Computed values

a Ge dangling bond (backed by two Ge and one O) near the interface of GeO2 on Ge(001), 0.9 Å into the Ge from interface 1, total charge 0, reaction: Ge• + NH3 → Ge-NH2 + H
functional: r²SCAN+rVV10
remark: one path at one site in one model; the bonds that change differ from those named; the released atom ends up bonded, not free; not checked against measurements
E$_{IS}$ − E(DB⁰) − E(NH$_3$, gas): -1.07 eV
transition-state energy, E$_{TS}$, with the bare neutral dangling bond and NH$_3$ in the gas phase as the energy zero: 0.52 eV
E$_{FS}$ relative to neutral DB + NH$_3$(g): 0.35 eV